Calculated properties

transition-state theory on HSE06-D3(BJ)//r2SCAN+rVV10 predicts that (cyclopentadienyl)tris(dimethylamido)hafnium adsorbed on a full inhibitor layer of 1,2,4-triazole (bound by triazole + OH* → C2H2N3* + H2O; 4.2 per nm²), less one molecule per cell, on amorphous HfO₂ surface bearing 6.7 OH groups per nm² (at a gas pressure of 10 Pa, in a 1.19 nm² simulation cell) (remark: not checked against measurements; one patch of a glass that a learned potential made; with estimated vibrations) has a log10 of the equilibrium fractional coverage of the molecular (non-dissociated) precursor state at 250 °C, ignoring its reactions of -5.2.
RPBE//r2SCAN+rVV10 predicts that the reaction Mn(iPr-amd)2 → C16H33MnN4* + H* (by C-H scission; Mn(iPr-amd)2 = bis(N,N'-diisopropylacetamidinato)manganese) on clean Cu(111) (lateral cell area: 1.48 nm²) (remark: r2SCAN+rVV10 missed its lab check on barriers; crowded by its periodic images) has a transition-state level, with the zero of energy at the separated reactants of 2.92 eV.
rev-vdW-DF2//r2SCAN+rVV10 gives the reaction Mo(CO)6 → Mo(CO)5* + CO on α-cristobalite SiO₂(101) with a surface Si-H density of 4.9 nm⁻² (lateral cell area: 1.63 nm²) (remark: r2SCAN+rVV10 missed its lab check on barriers; a lower path may exist; the saddle may be that of another motion) an activation energy from the adsorbed state of 1.61 eV and a transition-state level, with the zero of energy at the separated reactants of 1.29 eV.
transition-state theory on optB88-vdW//r2SCAN+rVV10 predicts that the reaction MoF6 → MoF5* + F* at a full inhibitor layer of butanethiol (bound by BuSH → C4H9S* + ½ H2; 6.1 per nm²) on clean W(110) (at a gas pressure of 10 Pa, in a 1.48 nm² simulation cell) (remark: not checked against measurements; each molecule is taken to wait as the bound ion; from a constrained structure, not a true saddle; other bonds change too; the adsorbed precursor is ionized, so this holds only at about one per cell; the inhibitors move aside, over an unknown barrier; the top may be a constrained point on the way into the layer; with estimated vibrations) has an Arrhenius activation energy at 400 °C, relative to the adsorbed state of 2.21 eV and a log10 of the surface reaction rate constant relative to the adsorbed state, k in s⁻¹, T = 400 °C of -4.4.
rev-vdW-DF2//r2SCAN+rVV10 gives the reaction [C3H7O]* + Ru(tmm)(CO)3 → [C3H7O]Ru(tmm)(CO)2* + CO (Ru(tmm)(CO)3 = tricarbonyl(trimethylenemethane)ruthenium) at a full inhibitor layer of isopropanol (bound by iPrOH → C3H7O* + ½ H2; 5.0 per nm²) on bare TiN(100) (1.78 nm² cell) (remark: not checked against measurements; from a constrained structure, not a true saddle; its electronic state is in doubt) an activation energy from the adsorbed state of 6.22 eV.
transition-state theory on r2SCAN+rVV10 predicts that bis(diethylamino)silane adsorbed on a full inhibitor layer of butanethiol (bound by BuSH → C4H9S* + ½ H2; 5.7 per nm²), less one molecule per cell, on clean Ru(0001) (at a gas pressure of 10 Pa, in a 1.57 nm² simulation cell) (remark: not checked against measurements; with estimated vibrations) has a log10 of the equilibrium fractional coverage of the molecular (non-dissociated) precursor state at 250 °C, ignoring its reactions of -9.6.